First-principles data

crystal  symmetry  system  method  remark  surface energy [J m-2]  measured
Cd5SeTe4  Imm2  (100)-oriented surface, 9.1 Å thin film  HISS  doubtful: it includes the strain energy of another functional's geometry  0.3  -
Mg5Pt3  I4/mcm  (100)-oriented surface, 10.2 Å thin film  PET-OMAD-S (machine-learned potential)  -  1.4  -
CaMgP  I4/mmm  (100)-oriented surface, 10.2 Å thin film  MACE-MPA-0 (machine-learned potential)  -  0.8  -
Ag  Fm-3m  (311) surface, 9.8 Å film  EAM (force field)  -  0.8  Ag (Fm-3m): mean surface energy 1.12 J/m² (polycrystal)
Y3PdAl3Si2  P-62m  (10-10)-oriented surface, 5.9 Å thin film  HSE06  doubtful: it includes the strain energy of another functional's geometry  1.3  -
Li2PtH6 (lithium hexahydridoplatinate(IV))  Fm-3m  (111)-oriented surface, 11.4 Å thin film  WC  doubtful: it includes the strain energy of another functional's geometry  0.2  -
Y3NiIn2Ga3  P-62m  (10-10) surface, 18.4 Å film  HSE06  doubtful: it includes the strain energy of another functional's geometry  1.0  -
Mo6Ag  Fmmm  (010) surface, 6.6 Å film  EAM (force field)  -  1.9  -
Ta12Cr  R-3m  (10-11)-oriented surface, 9.2 Å thin film  HSE12  doubtful: it includes the strain energy of another functional's geometry  2.7  -
Ca2AsH  P4/nmm  (100)-oriented surface, 4.4 Å thin film  r2SCAN+D3(BJ)  -  0.7  -
Pt2Au  I4/mmm  (110)-oriented surface, 9.9 Å thin film  HSE06  doubtful: it includes the strain energy of another functional's geometry  1.7  -
BaSr2Ca4  P3m1  (11-20)-oriented surface, 6.0 Å thin film  r²SCAN  -  0.4  -